With GGA-PBEsol, we obtain for alpha-AlLiO2 a shear modulus (Hill average) of 110.1 GPa, a Young's modulus (Hill average) of 262.3 GPa, an elastic constant C11 of 403.5 GPa, an elastic constant C12 of 81.18 GPa and an elastic constant C13 of 27.75 GPa.
With AM05, we obtain for t-HfO2 an elastic constant C33 of 335.2 GPa, an elastic constant C44 of 24.26 GPa and a Poisson's ratio (Hill average) of 0.345. When HfO2 (phase not stated) is measured, the Poisson's ratio is 0.2.